Ta3Nb4N7 (I4mm) / TPSS (remark: doubtful: it includes the strain energy of another functional's geometry) / energy relative to the I4/mmm order with 57% unlike pairs: 7.046 meV/atom